Computed values

Formula, Symmetry, Case, Theory, Remark, Mean electron mass [electron masses]
Si3GeN4SeO, P1, +1.5% biaxial strain parallel to (100), r2SCAN, -, 0.45
Sr2TiHfO6, I4/m, -, PBE, doubtful, 0.82
RbBe2BO3F2, R32, -3.6% biaxial strain in the (0001) plane, PBEsol, -, 0.54
ordered In0.5Ga0.5S, -, 2D form, PBE, -, 0.22
Ge2PBr, -, "2D form, +1.2% uniaxial strain along the shortest lattice vector", PBE, -, 0.17
CdZnHf4O10, Amm2, -, LAK, -, 0.49
Cs2AgSbCl6 double perovskite, Fm-3m, -, LAK, -, 0.38
ZnSnS2, R3m, -, optB86b-vdW+U, -, 0.43
calcite CaCO3, -, +1.6% biaxial strain parallel to (0001), PBEsol, -, 1.69
InGaAl4N6, P3m1, "(0001) in-plane biaxial strain of +1.5%, no out-of-plane cell relaxation", PBEsol, -, 0.26
orthorhombic perovskite SrSnO3, Pnma, uniaxial strain ε = -1% along [010], PBE, -, 0.40
PbGe2SiO8, P2, lattice fixed to that of SnGe2SiO8, PBE, -, 0.20